* orthorhombic Cd2HgSeS2 (space group No. 44): Stillinger-Weber (force field) maximum zone-centre vibrational frequency of the computational cell 371.9 cm⁻¹